Calculated properties

## Na4TeO5 in I4, +1% biaxial strain in the (110) plane
PET-OMAD-S (machine-learned potential) results
E_strained − E_unstrained: 0.785 meV atom⁻¹
mean in-plane stress σ∥ (positive = tensile): 0.915 GPa

## C12H16CdN2S8 in C2/m, +0.8% biaxial strain in the (010) plane
rVV10 results
E_strained − E_unstrained: 0.182 meV atom⁻¹
mean in-plane stress σ∥ (positive = tensile): 0.222 GPa

## corundum-type divanadium trioxide, +3% uniaxial strain along [11-20]
SevenNet-0 (machine-learned potential) results
E_strained − E_unstrained: 2.482 meV atom⁻¹
uniaxial tensile stress (negative in compression): 2.753 GPa

## InTe in Fm-3m, -1% uniaxial strain along [110]
PET-MAD-S 1.6 (machine-learned potential) results
E_strained − E_unstrained: 0.343 meV atom⁻¹
uniaxial tensile stress (negative in compression): -0.363 GPa

## Ni10Pd4CoFe in C2/m, +1% uniaxial strain along [010], other dimensions held
EAM (force field) results
E_strained − E_unstrained: 0.860 meV atom⁻¹
uniaxial tensile stress (negative in compression): 2.213 GPa

## ZnPo in P63mc, +3% biaxial strain in the (0001) plane
r2SCAN+SOC results
E_strained − E_unstrained: 13.32 meV atom⁻¹
mean in-plane stress σ∥ (positive = tensile): 2.114 GPa

## Ca2Ni3As in R-3m, +1.2% shear strain between [0001] and [11-20]
PET-MAD-S 1.6 (machine-learned potential) results
E_strained − E_unstrained: 0.208 meV atom⁻¹
shear component of the stress tensor: 0.373 GPa

## cubic perovskite caesium manganese chloride, +1.5% biaxial strain in the (001) plane
PET-OMat-S (machine-learned potential) results
E_strained − E_unstrained: 1.975 meV atom⁻¹
mean in-plane stress σ∥ (positive = tensile): 0.749 GPa

## In2YRbBr6 in R3, -1.6% biaxial strain in the (10-10) plane
SevenNet-l3i5 (machine-learned potential) results
E_strained − E_unstrained: 0.116 meV atom⁻¹
mean in-plane stress σ∥ (positive = tensile): -0.011 GPa

## In2Mg in I4/mmm, +3% uniaxial strain along [110]
MACE-MPA-0 (machine-learned potential) results
E_strained − E_unstrained: 1.423 meV atom⁻¹
uniaxial tensile stress (negative in compression): 0.596 GPa

## VKCl6 in F-43m, +2% uniaxial strain along [111], other dimensions held
DFT-r2SCAN results
E_strained − E_unstrained: 0.295 meV atom⁻¹
uniaxial tensile stress (negative in compression): 0.343 GPa

## AuCu in Pm-3m, -1.2% biaxial strain in the (001) plane
EAM (force field) results
E_strained − E_unstrained: -0.010 meV atom⁻¹
mean in-plane stress σ∥ (positive = tensile): 0.099 GPa

## Hf2Cr2C3 in R3m, +2% biaxial strain in the (10-10) plane, other dimensions held
DFT-r2SCAN results
E_strained − E_unstrained: 14.25 meV atom⁻¹
mean in-plane stress σ∥ (positive = tensile): 9.569 GPa

## Ag2Cs3I in P4/mmm, +3% uniaxial strain along [100]
DFT-r2SCAN results
E_strained − E_unstrained: 1.801 meV atom⁻¹
uniaxial tensile stress (negative in compression): 0.447 GPa

## GaAgMgBa in R3m, +2.4% uniaxial strain along [0001]
PET-OMAD-S (machine-learned potential) results
E_strained − E_unstrained: 1.836 meV atom⁻¹
uniaxial tensile stress (negative in compression): 0.904 GPa

## Cu3CS4 in I-42m, +0.5% uniaxial strain along [001]
HISS results
E_strained − E_unstrained: 0.117 meV atom⁻¹
uniaxial tensile stress (negative in compression): 0.372 GPa